Computed values

According to rev-vdW-DF2, monoclinic SnCdSeTe in Pm has a density of states within about 0.2 eV of the Fermi level of 0.197 states/eV per atom. At the r²SCAN level, rhombohedral V3BiSb in R-3m shows a density of states within about 0.2 eV of the Fermi level of 0.959 states/eV per atom. According to r²SCAN, orthorhombic TiMo6 in Fmmm (-2.4% isotropic strain within the (010) plane) has a density of states within about 0.2 eV of the Fermi level of 0.665 states/eV per atom. At the DFT-LDA level, tetragonal CoNiSi4 in P4/mmm (+1% isotropic strain within the (001) plane) shows a density of states within about 0.2 eV of the Fermi level of 0.201 states/eV per atom, an energy relative to the unstrained cell of 1.755 meV/atom and a mean in-plane stress, positive in tension of 2.298 GPa. According to GGA-PBEsol, cubic Pb3ZnTaP4 in P-43m (at a pressure of 8 GPa) has a density of states within about 0.2 eV of the Fermi level of 0.483 states/eV per atom. According to r²SCAN, orthorhombic Ti3Mo3Si4 in Amm2 (constrained to the Ti3Mo3Ga4 lattice) has a density of states within about 0.2 eV of the Fermi level of 0.723 states/eV per atom. At the r²SCAN level, monoclinic NbSnS2Se2 in P2/m shows a density of states within about 0.2 eV of the Fermi level of 0.416 states/eV per atom. According to GGA-PBE, monoclinic CoBiTe in P2/m (under uniaxial strain of -1.2% in the [100] direction) has a density of states within about 0.2 eV of the Fermi level of 0.555 states/eV per atom, an energy relative to the unstrained cell of 0.836 meV/atom and a uniaxial stress, positive in tension of -1.016 GPa. According to GGA-PBEsol, TaRu2 in Fd-3m has a density of states within about 0.2 eV of the Fermi level of 1.174 states/eV per atom. According to rSCAN, NiCuAl3 in P3m1 (at 5 GPa) has a density of states within about 0.2 eV of the Fermi level of 0.184 states/eV per atom. According to PBE+D3, NaBe2Ge2 in P4/nmm (remark: doubtful) has a density of states within about 0.2 eV of the Fermi level of 0.249 states/eV per atom. At the GGA-PBE level, rock-salt GaAs in Fm-3m shows a density of states within about 0.2 eV of the Fermi level of 0.577 states/eV per atom, a mean Fermi velocity of 9.306 10⁵ m/s and an energy relative to the zinc blende structure of 325.9 meV/atom. According to PBE+D3(BJ)-ATM, trigonal CuGaSSe in P3m1 has a density of states within about 0.2 eV of the Fermi level of 0.515 states/eV per atom. According to GGA-PBEsol, tetragonal HfNbO4 in P-4m2 (under uniaxial strain of -1.5% in the [100] direction) has a density of states within about 0.2 eV of the Fermi level of 0.649 states/eV per atom, an energy relative to the unstrained cell of 2.296 meV/atom and a uniaxial stress, positive in tension of -4.460 GPa. According to GGA-PBE, tetragonal VO2 in P42/mnm (constrained to the SnO2 lattice) has a density of states within about 0.2 eV of the Fermi level of 1.081 states/eV per atom, a spin polarisation near the Fermi level of 100 % and a largest spin moment on one atom of 1.029 μB. According to r²SCAN, trigonal CSi3 in P-3m1 has a density of states within about 0.2 eV of the Fermi level of 0.184 states/eV per atom. At the SCAN level, rhombohedral Nb4TaN5 in R-3m shows a density of states within about 0.2 eV of the Fermi level of 0.433 states/eV per atom. According to GGA-PBEsol, trigonal TiMoN2 in P-3m1 (constrained to the ZrMoN2 lattice) has a density of states within about 0.2 eV of the Fermi level of 0.334 states/eV per atom and a mean Fermi velocity of 3.059 10⁵ m/s. According to PBE+D3(BJ), MgPbF6 in P4/mmm (remark: doubtful) has a density of states within about 0.2 eV of the Fermi level of 0.388 states/eV per atom. According to revPBE, hexagonal MoRu3 in P-6m2 has a density of states within about 0.2 eV of the Fermi level of 0.982 states/eV per atom and a mean Fermi velocity of 4.650 10⁵ m/s. At the GGA-PBE level, hexagonal Cd2AsCl in P-6m2 shows a density of states within about 0.2 eV of the Fermi level of 0.272 states/eV per atom and a mean Fermi velocity of 3.760 10⁵ m/s. According to PW91, monoclinic BaCaSb4 in Pm (-2% isotropic strain within the (100) plane) has a density of states within about 0.2 eV of the Fermi level of 0.250 states/eV per atom. According to DFT-LDA, cubic Fe in Fm-3m (remark: doubtful) has a density of states within about 0.2 eV of the Fermi level of 1.603 states/eV per atom and a mean Fermi velocity of 3.804 10⁵ m/s. According to GGA-PBEsol, Al3Cu in Pm-3m (remark: doubtful) has a density of states within about 0.2 eV of the Fermi level of 0.359 states/eV per atom and a mean Fermi velocity of 12.13 10⁵ m/s.